Calculated properties

## F* on Mo(110) with 8.0 pre-adsorbed O* per nm², lateral cell area: 1.12 nm²
rev-vdW-DF2 results
shortest adsorbate-to-substrate F–Mo bond distance: 2.11 Å